Calculated properties

Within r2SCAN+rVV10, an isolated Al adatom on graphene under 1.5% biaxial tensile strain is found to have a distance to the nearest C atom (at the easiest hop's saddle) of 2.31 Å, a height above the clean surface's outermost atom (at the easiest hop's saddle) of 2.17 Å, a Bader charge (at the easiest hop's saddle) of 0.83 e and a magnitude of its Hirshfeld spin moment (at the easiest hop's saddle) of 0.00 μB.